First-principles data

The (10-10) surface of Rb2LiTiCl6 [P-3m1] (6.0 Å film) was studied in PBEsol+SOC, where its net magnetic moment μ equals 0.10 μB per atom.
The (11-20) face of In2Zn2Mg2Sr [R-3m] (film thickness 6.9 Å) was studied in HSE06 (remark: doubtful), where its workfunction equals 3.77 eV.
The point defect Mn_Cu (site 1 of 3) in AlGa3Cu4Sc2 [P-4m2] (on 1 of 16 sublattice sites) was studied in PBEsol, where its substitution energy equals 0.58 eV.
Within HSE06, CrCa2N3 [P-1] is found to have a calculated widest gap in the density of states around EF of 2.049 eV and a calculated gap between the highest occupied and lowest unoccupied levels of 2.049 eV.
The point defect O_N (site 2 of 4) in ordered Sc0.875Al0.125N [R-3m] (4.17% O-doped) was studied in mBEEF (remark: doubtful: the cell isn't fully relaxed), where its calculated widest gap in the density of states around EF equals 0.746 eV and its calculated gap between the highest occupied and lowest unoccupied levels equals 0.000 eV.
Within HSE06, Hf4BiAsP2 [P-6m2] (remark: doubtful: it includes the strain energy of another functional's geometry) is found to have an enthalpy of formation of -1.15 eV atom⁻¹.
Sn2La4O [I4/mmm] was studied in MACE-MPA-0 (machine-learned potential), where its bulk modulus equals 52 GPa.
ScTa5Nb3 [Imm2] was studied in r2SCAN, where its V/N equals 18.6 Å^3/atom.
A (101) film of MgSc4Ag (about 13 Å thick) was studied in HSE06, where its calculated bandgap energy equals 0.00 eV.
The neutral point defect V_Sb in NbZrSb [I4/mmm] (vs. pure elements, 30 atoms/cell) was studied in HSE06 (remark: doubtful: it includes the strain energy of another functional's geometry), where its energy of formation equals 4.77 eV.
Within HSE06, the point defect Bi_Si (site 1 of 2) in y-Y2Si2O7 (on 1 of 8 sublattice sites) is found to have a calculated widest gap in the density of states around EF of 3.445 eV, a calculated gap between the highest occupied and lowest unoccupied levels of 1.897 eV, a net spin magnetic moment per cell of 1 μB and a maximum site-projected spin moment of 0.240 μB.
The (11-20) face of Al2In3PSb4 [R3m] (film thickness 6.6 Å) was studied in PET-MAD-S 1.6 (machine-learned potential), where its E_surf equals 0.56 J/m².
The point defect Si_Ga in ordered Ga0.5Al0.5As [P-3m1] (on 1 of 9 sublattice sites) was studied in HSE06 (remark: doubtful: it includes the strain energy of another functional's geometry), where its substitution energy equals 0.54 eV.
Within vdW-DF3-opt2, Ti substituting for Sc (site 1 of 3) in Sc3In3AlN7 [R3m] (1 in 9) (remark: doubtful: it includes the strain energy of another functional's geometry) is found to have a substitution energy of 0.86 eV.
Within PBEsol, the (110) face of Ni4Co [I4/m] (film thickness 11.6 Å) is found to have a net magnetic moment μ of 0.87 μB per atom.
The point defect Pd_Ni in L12 Ni3Si (on 1 of 24 sublattice sites) was studied in PBEsol, where its electronic DOS in a window of about ±0.4 eV centered on the Fermi energy equals 0.626 states/eV per atom.